First-principles data

Task: estimate the r²SCAN result for Ga2Au2Te3Se (No. 5) (remark: doubtful: the cell and its end members may not have kept one structure).
Answer: ΔH_mix relative to AuGaTe2 (I-42d) and AuGaSe2 (I-42d) 8.630 meV/atom